Sr₂HfTaO₆ [P4/mmm], superlattice period 2 + 2 by MACE-MPA-0 (machine-learned potential) -> ΔH_f -3.28 eV per atom
Sc2TaNbO8 [Pmma], 2 + 2 superlattice by DFT-PBE -> mean interatomic distance between niobium and its 6 nearest neighbouring atoms 2.009 Å
In3GaSe2S2 [P3m1] by PBE+D3(BJ) -> ΔH_f -0.56 eV per atom
Pt2GeSi [Pmn21] by DFT (LDA) (remark: doubtful: it includes the strain energy of another functional's geometry) -> ΔH_f -0.62 eV per atom
PdAuSn₄Bi₄ [C2], superlattice period 1 + 1 by DFT-PBE (remark: doubtful: it includes the strain energy of another functional's geometry) -> ΔH_f -0.09 eV per atom
CoPdNi₂Ge₂Si₂ [Pmm2], superlattice period 1 + 1 by DFT-r2SCAN -> mean interatomic distance between palladium and its 12 nearest neighbouring atoms 2.725 Å
yttrium monochloride (YCl), two-dimensional structure by DFT-r2SCAN -> mean density of states in a window of roughly ±0.2 eV centred on E_F 1.613 states/eV per atom
BaSrZrSnO₆ [Pmm2], superlattice period 2 + 2 by DFT-PBE -> ΔH_f -2.74 eV per atom